DFT results

microcline (KAlSi3O8), (110) facet by r2SCAN meta-GGA -> surface energy σ 1.11 J/m²
Zr3Mn2Ni4 (1-20) (space group P-1, triclinic) by r2SCAN meta-GGA -> surface energy σ 2.10 J/m²
Ba2La2MgTi3O12 (10-11) (space group R-3m, rhombohedral) by r2SCAN meta-GGA (remark: perhaps lowered by a distortion) -> surface energy σ 1.23 J/m²
Zr4Co2In5 (100) (space group P2/m, monoclinic) by r2SCAN meta-GGA -> surface energy σ 1.18 J/m²
CaAl2Si2-type BaCd2As2 (space group P-3m1), (10-11) surface by r2SCAN meta-GGA -> surface energy σ 0.40 J/m²
YFe6Ga6 (010) (space group Immm, orthorhombic) by r2SCAN meta-GGA -> surface energy σ 1.60 J/m²
Na7Sr8CaMn8H48 (1-10) (space group F222, orthorhombic) by r2SCAN meta-GGA -> surface energy σ 0.39 J/m²
CoCu3Al4 (321) (space group Im-3m, cubic), NM calculation by r2SCAN meta-GGA -> surface energy σ 1.54 J/m²
Sc6Rh2Sn (110) (space group Immm, orthorhombic) by r2SCAN meta-GGA -> surface energy σ 1.30 J/m²
VCr2B4 (space group Immm), (112) surface by r2SCAN meta-GGA -> surface energy σ 2.63 J/m²
MnIr2 (001) (space group Cmcm, orthorhombic) by r2SCAN meta-GGA -> surface energy σ 2.20 J/m²
Sc3Cu2Ga (01-12) (space group P-3m1, trigonal) by r2SCAN+rVV10 -> surface energy σ 1.68 J/m²